DFT results

| Crystal | Symmetry | System | Method | Remark | Result | experiment |
|---|---|---|---|---|---|---|
| Ba₂C₂Te | C2/m | - | PBEsol | without LO-TO splitting | highest zone-center phonon frequency 1847 cm⁻¹ | - |
| β-molybdenum monoboride | Cmcm | +1% biaxial strain in the (010) plane | LDA | - | theoretical band gap 0.00 eV | unstrained MoB (β, Cmcm): band gap = 0 eV (metallic, no gap) |